DFT results

Fe1 Ta2 V1 in P4/mmm was studied in DFT-LDA, where its magnetization M equals 0.00 μB per atom.
Within OFR2, B4 Cr1 Fe1 Nb4 in P4/m is found to have a magnetization M of 0.17 μB per atom.
Ag2 Ba2 Co1 O2 Se2 in I4/mmm was studied in HSE, where its magnetization M equals 0.33 μB per atom.
Within GGA-PBEsol, Mg3CoF8 in C2/m is found to have a magnetization M of 0.25 μB per atom.
A slab cut parallel to the (001) plane of Fe1 Ni2 (thickness ~9 Å, Mn replacing the outermost Fe atoms) was studied in HSE, where its magnetization M equals 1.73 μB per atom.
Within HSE, AgCrTe2 in R-3m is found to have a magnetization M of 0.75 μB per atom.
Within GAM, the (110) surface of V3Mn2Co in P4/mmm (8.1 Å film) (remark: doubtful) is found to have a magnetization M of 0.22 μB per atom.
Au4 Ce1 Ga1 Zn1 in I-4m2 was studied in PBEsol+SOC, where its magnetization M equals 0.06 μB per atom.
Co1 Ni1 Rh8 in P2/m was studied in r²SCAN, where its magnetization M equals 0.37 μB per atom.
the As1 Rh1 V1 (100) surface in Pnma (film thickness 9.1 Å) was studied in GGA-PBEsol, where its magnetization M equals 0.00 μB per atom.
Gd1 Ir2 Ti2 in Fmmm was studied in r²SCAN, where its magnetization M equals 1.61 μB per atom.
Within HSE, the Co1 W1 (11-20) surface in R-3m (film thickness 6.7 Å) is found to have a magnetization M of 0.87 μB per atom.
the CmCl3 (0001) surface in P6_3/m (film thickness 4.1 Å) was studied in optPBE-vdW, where its magnetization M equals 1.75 μB per atom.
Within GGA-PBEsol, the Mg3 Mn1 O4 (100) surface in I4/mmm (film thickness 4.3 Å) (remark: not the ground state) is found to have a magnetization M of 0.62 μB per atom.
Within HSE, a slab cut parallel to the (110) plane of Cu1 Hf1 Ti1 (thickness ~11 Å, Au replacing the outermost Cu atoms) is found to have a magnetization M of 0.27 μB per atom.
Within r²SCAN-L, Cu2Sb-type manganese aluminum germanide is found to have a magnetization M of 0.62 μB per atom. In the lab, it shows a saturation moment per atom of 0.567 μB (Cu2Sb type, spontaneous moment).
The (001) surface plane of NiSiO3 (nickel metasilicate) in C2/c (film thickness 9.7 Å) was studied in HSE, where its magnetization M equals 0.40 μB per atom.
the Al5 Co1 Ir4 (110) surface in P4/mmm (film thickness 4.2 Å) was studied in HSE12s, where its magnetization M equals 0.14 μB per atom.
A two-dimensional (2D) nanosheet of Se5 V1 in Cmcm (2 ML) was studied in rVV10, where its magnetization M equals 0.16 μB per atom.
Within r²SCAN, Co5 Ni2 Ru3 in Cm is found to have a magnetization M of 1.03 μB per atom.
Co1 Ni2 Pt3 in Cmmm was studied in GAM, where its magnetization M equals 0.80 μB per atom.
the Fe1 I1 O6 Rb1 (11-20) surface in P312 (film thickness 10.1 Å) was studied in rMS-RPBEl, where its magnetization M equals 0.33 μB per atom.
Fe1 I1 Na1 O6 in P312 was studied in r²SCAN+rVV10, where its magnetization M equals 0.22 μB per atom.
Ag1 Br2 Cl6 Cu3 in Cm was studied in HSE06+D3(BJ) (remark: doubtful: a missing or small moment may come from starting with too little spin, or none), where its magnetization M equals 0.22 μB per atom.